First-principles data

InGa<sub>3</sub>S<sub>4</sub> in Cm by rev-vdW-DF2 -> formation energy -0.7 eV per atom
Hf2TaS3Se3 in R3, sheet, 1 layer by r2SCAN+rVV10 (remark: doubtful) -> E<sub>vac</sub> − E<sub>F</sub> 5.0 eV
Hf5Zr3C8 in P3m1, V substituting for Zr (site 2 of 3), 1 in 9 by DFT (PBEsol) -> energy of substitution 1.6 eV
NbSnS3Se in Pm by r2SCAN+rVV10 -> density of states within about 0.4 eV of the Fermi energy 0.329 states/eV per atom
Sn2Ge9Si in P3m1, Ga substituting for Ge (site 7 of 9), 1 in 36 by DFT (PBEsol) (remark: doubtful) -> total magnetic moment per cell 0.408 μB, largest local spin magnetic moment μ<sub>spin</sub> 0.018 μB
Ta<sub>2</sub>W<sub>2</sub>Ru in I4/mmm, V<sub>W</sub><sup>0</sup> center, vs. pure elements, 25 atoms/cell by HSE06 hybrid DFT (remark: doubtful: it includes the strain energy of another functional's geometry) -> energy of formation 3.7 eV
Sc<sub>6</sub>CuTe<sub>2</sub> in P-62m, V<sub>Sc</sub><sup>0</sup> center (11-fold site), vs. pure elements, 27 atoms/cell by DFT (PBEsol) -> energy of formation 1.9 eV
CsBaIrH6 in F-43m by HSE06 hybrid DFT -> m<sub>e</sub>* 1.16 m_e
Ta<sub>3</sub>Nb<sub>2</sub>TiC<sub>6</sub> in P1, V<sub>C</sub><sup>0</sup> center (site 3 of 6), periodic cell with 24 atoms by DFT (PBEsol) (remark: doubtful: it relaxed to a cell whose proportions differ from the given one's by over 8%) -> density of states within about 0.4 eV of the Fermi energy 0.327 states/eV per atom
Hf<sub>4</sub>MoPd<sub>3</sub> in P4/mmm by r2SCAN meta-GGA -> formation energy -0.5 eV per atom
La2W2O9 in P-1, Hf substituting for La (site 2 of 2), 1 in 4 by r2SCAN+D3(BJ) -> total magnetic moment per cell 1 μB
Sc2SbSe in P-6m2, (11-20) surface, 3.9 Å film by DFT (PBEsol) -> calculated band gap 0.0 eV